With scalar-relativistic ωB97M-V, we obtain for an isolated pair of neutral I and Lu atoms (lowest electronic state found, relative to the separate atoms) (remark: not checked against measurements) an interaction energy (0.9 Å apart) of 453.2 eV, an interaction energy (1 Å apart) of 292.8 eV, an interaction energy (1.1 Å apart) of 193.9 eV, an interaction energy (1.2 Å apart) of 129.4 eV, an interaction energy (1.3 Å apart) of 87.48 eV and an interaction energy (1.4 Å apart) of 60.18 eV.
With scalar-relativistic PBE0, we obtain for an isolated pair of neutral Zn and Y atoms (lowest electronic state found, relative to the separate atoms) (remark: not checked against measurements) an interaction energy (0.6 Å apart) of 1040.9 eV, an interaction energy (0.7 Å apart) of 569.4 eV, an interaction energy (0.8 Å apart) of 329.2 eV, an interaction energy (0.9 Å apart) of 201.4 eV, an interaction energy (1 Å apart) of 128.4 eV and an interaction energy (1.1 Å apart) of 83.90 eV.